First-principles data

Pd8Sn2Se in C2/m
functional: r2SCAN
DOS(EF) (with SOC): 0.39 per eV per atom

tetragonal Ca2Pd4SnSi3 in #115
functional: r2SCAN
DOS(EF) (with SOC): 0.42 per eV per atom